Calculated properties

| Compound | Space group | Case | Method | Calculated bandgap energy [eV] |
|---|---|---|---|---|
| Ta3Nb4Mn | P4/mmm | (110) surface, 11.3 Å film | hybrid DFT (HSE06) | 0.0 |